Simulation summary

LAK on r²SCAN geometries gives an O atom (bonded to 2 Ga and 2 Zn; to 1 Ga and 2 Zn without the defect; 2.35 Å from the defect) at interstitial H (charge -1; as H on metal; nearest metals Ga at 1.6 Å, Zn at 1.7 Å, Ga at 3.1 Å, Ga at 3.1 Å and Ga at 3.1 Å) in a-InGaZnO4 at a low density of 5.53 g/cm³ (remark: such values missed their lab check; a learned potential made the glass; usually not the lowest form at this charge) a C_Q(¹⁷O) of 2.79 MHz.